Calculated properties

## TaCo [P4/nmm]
BLYP results
density of states N(E) averaged over approximately E_F ± 0.2 eV: 1.286 states/eV per atom
Fermi velocity averaged over the Fermi surface: 2.309 10⁵ m/s
spin polarisation in the vicinity of the Fermi level: -47.86 %
maximum site-projected spin moment: 0.554 μB

## TiPt₄Cu [F4̄3m], with the lattice vectors of TiCo₄Cu
DFT (PBEsol) results
incompressibility: 888 GPa

## Ag₂FeCuP₂O₈ [P4̄], -1.5% uniaxial strain parallel to [001]
DFT (PBEsol) results
maximum site-projected spin moment: 3.527 μB
strain energy: 0.103 meV per atom
uniaxial tensile stress (negative in compression): -0.181 GPa

## DyCuNiGe₂ [I4̄m2], -3% uniaxial strain parallel to [100]
DFT (PBEsol) results
unit cell dimension c: 10.11 angstrom
crystal density: 9.025 g/cc
mean nearest-neighbor separation: 2.495 angstrom
shortest bond length from Dy to its first coordination sphere: 3.055 angstrom
longest Dy–neighbour distance in the first coordination sphere: 3.267 angstrom
strain averaged over the two transverse directions: 0.869 %